Computed values

Task: estimate the transition-state theory on ωB97M-V//r²SCAN+rVV10 result for the etch step CF3I(g) → CF3 (on 1 O) + I (on 2 Hf) (CF3I breaking its C-I bond) on clean m-HfO2(001) (1.06 nm² supercell) (remark: not checked against measurements; the surface is metastable, as it has a lower form).
Answer: log10 of the pseudo-first-order rate constant in s⁻¹ per free site, from the gas at 1 Torr and 250 °C -11.8, log10 of the pseudo-first-order rate constant in s⁻¹ per free site, from the gas at 1 Torr and 600 °C -6.5, log10 of the unimolecular rate constant in s⁻¹ at 25 °C, adsorbed state to transition state -21.4, log10 of the unimolecular rate constant in s⁻¹ at 250 °C, adsorbed state to transition state -6.9 and log10 of the unimolecular rate constant in s⁻¹ at 600 °C, adsorbed state to transition state 0.8

Task: estimate the DFT-PBEsol result for silicon atoms randomly occupying titanium lattice sites in titanium monosilicide in Pnma (24% of Ti sites, equivalent to 12.0 per 100 total lattice sites) (remark: the lattice partly rebuilt itself on relaxing).
Answer: typical spacing from one titanium atom to the closest other titanium atom 3.13 Å, typical nearest-neighbor distance from Ti to Si 2.53 Å and typical spacing from one silicon atom to the closest other silicon atom 2.38 Å

Task: estimate the transition-state theory on r²SCAN+rVV10 result for Mo(C6H6)2 adsorbed on a full inhibitor layer of bis(dimethylamino)dimethylsilane (bound by SiMe2(NMe2)2 → SiC6H17N2* + ½ H2; 2.0 per nm²) on clean Mo(110) surface (A = 1.54 nm², P = 10 Pa) (remark: not checked against measurements; a structure isn't fully relaxed; with estimated vibrations).
Answer: log10 θ_mol,eq (fractional, non-reactive) at 250 °C -6.7

Task: estimate the ωB97M(2)//PBE0-D3(BJ) result for the gas-phase reaction Al(C2H5)2Cl → AlH(C2H5)Cl + C2H4 (remark: the same calculation in ωB97M-V missed its lab check on main-group barriers).
Answer: ΔH‡ at 298 K for one step 144.2 kJ/mol

Q: What does rev-vdW-DF2 give for the band of the twist of NH2 bonded to Hf and Si (mixed with the wag of NH2 bonded to Hf and Si; the lower in wavenumber of 2 such; one mode per cell) at the reacting site after the step N-H* + HfCl4 → N-HfCl3* + HCl on α-cristobalite SiO2(101) with 4.9 NH2 per nm² (1.6 nm² cell) (remark: not checked against measurements; one of several forms of this termination; the product may have lower forms)?
A: The infrared intensity per cell for polarization perpendicular to the surface is 35 km/mol.

Q: What does r²SCAN ΔSCF on r²SCAN+rVV10 geometries give for a C atom (in CH3; bonded to 3 H, and to Al and 2 Ni of the surface) of reacted GaMe3 (split into C2H6Ga (on Ni) and CH3 (on Al and Ni)) on clean NiAl(110) surface (θ = 1.08 nm⁻²) (remark: its lab check passed, but had no case like this; other products may be lower)?
A: The BE(C 1s) relative to the Fermi edge with single-line experimental calibration is 284.05 eV.

Task: estimate the DFT-HSE06 result for a peroxide defect formed by hole self-trapping (charge state +2) in amorphous In-Ga-Zn-O (In:Ga:Zn = 3:1:1) (average for sites at the top of the valence band, Fermi energy at the bottom of the conduction band, relative to the film without the defect) (remark: a learned potential made the glass; not checked against measurements, and a related check on crystals missed).
Answer: E^f (q = +2) 2.71 eV

Task: estimate the r²SCAN + SOC + Boltzmann transport with a constant mean free path result for LuPtAl in Pnma (r2SCAN-optimized geometry with lattice parameters b < a < c) (remark: not checked against measurements).
Answer: Δρ_⊥/ρ_0 (orbital, averaged over three axes, Bλ = 100 T·nm) 1.8 %, Δρ_⊥/ρ_0 (orbital, averaged over three axes, Bλ = 1000 T·nm) 45 %, longitudinal orbital MR (three-axis average, field × mean free path = 100 T nm) 0.40 % and longitudinal orbital MR (three-axis average, field × mean free path = 1000 T nm) 7.4 %

Q: What does HSE06 on r²SCAN geometries give for β-Ga2O3:Ti (C2/m) with [Ti] = 3.2×10²¹ cm⁻³ (8.33% of the Ga sites) (neutral dopant in a periodic supercell, site coordinated by 6 O, undoped r2SCAN lattice parameters, without SOC) (remark: not checked against measurements)?
A: The mean energy of the lowest minority-spin Ti d level in the conduction band (above the valence band edge) is 6.82 eV, the bottom of the lowest minority-spin Ti d level in the conduction band (above the valence band edge) is 6.52 eV, the top of the lowest minority-spin Ti d level in the conduction band (above the valence band edge) is 7.02 eV, the filling of the lowest minority-spin Ti d level in the conduction band is 0.0 % and the share on Ti of the lowest minority-spin Ti d level in the conduction band is 77 %.

Q: What does DFT-PBEsol give for a 6-atom Ir cluster on bare RuO2(110) (unreacted with the surface) (remark: the same calculation in r2SCAN+rVV10 missed its lab check; the slab's magnetism may be an artefact)?
A: The energy of the heaped or upright form less the flat-lying form is -0.18 eV.

Q: What does r²SCAN+rVV10 give for a surface F atom (bonded to H and Al; donating an H bond to Cl; level with the adsorbate-free surface's top heavy atom) beside reacted HCl (split into Cl (on Al) and H (on F)) on F-covered AlN(0001) (3 F per 4 topmost Al) (θ = 1.00 nm⁻²) (remark: the slab has an unscreened polarization field; other products may be lower)?
A: The bonded F–H distance is 1.08 Å, the bonded F–Al distance is 1.80 Å and the H-bond distance between its own H and the accepting Cl atom is 1.67 Å.

Task: estimate the optB88-vdW//rev-vdW-DF2 result for the reaction Si3H8* + F* → SiH3SiH2SiH2* + HF* on Si-terminated TaSi2(10-12) (remark: the same calculation in rev-vdW-DF2 missed its lab check; a lower path, on which other bonds change too, may exist; only an estimate, as no saddle converged).
Answer: E_a relative to separately adsorbed reactants 1.91 eV